Computed values

According to DFT-r2SCAN, GeTeSe glass (atomic ratio Ge:Te:Se = 7:24:69) (remark: a learned potential made the glass) has a static dielectric constant of 12.087.
According to DFT-r2SCAN, amorphous Ge39Sb28Se20Te13 (remark: a learned potential made the glass) has a static dielectric constant of 27.245.